Simulation summary

Task: estimate the r²SCAN result for IrPSe [Pca21, orthorhombic].
Answer: bulk modulus 183 GPa

Q: What does r2SCAN+rVV10 give for BaO5Sr4 [I4/mmm, tetragonal]?
A: The volume is 18 Å³ per atom.